Within r2SCAN, Li2BiSbSe4 [P2/m] is found to have a volume of 24 Å³/atom.
Pd9Al2Sn [P-3m1, No. 164] was studied in PBEsol, where its volume equals 15 Å³/atom.
Within PET-MAD-S 1.6 (machine-learned potential), Rb4IBr3F4 [Amm2, No. 38] is found to have a volume of 28 Å³/atom.
PdAu5 [Cmmm] was studied in PBEsol, where its volume equals 17 Å³/atom.
CaFe2Al3 [P4/mmm] was studied in LDA (remark: doubtful: it relaxed to a cell whose proportions differ from the given one's by over 8%), where its volume equals 14 Å³/atom.
Within r²SCAN+D3(BJ), N2Se3O2 [C2/c, No. 15] is found to have a volume of 18 Å³/atom.
Pd3Au [I4/mmm, No. 139] (at a pressure of 2 GPa) was studied in MS1, where its volume equals 15 Å³/atom.
Zr3Ti3Ge2Si [P-62m] was studied in PET-OMat-S (machine-learned potential), where its volume equals 18 Å³/atom.